Computed values

N12-SX predicts that Ca2AlGaO5 in P1 (remark: doubtful: it includes the strain energy of another functional's geometry) has an energy of mixing from Ca2Ga2O5 and Ca2Al2O5 in the Ima2 structure of 1.150 meV/atom.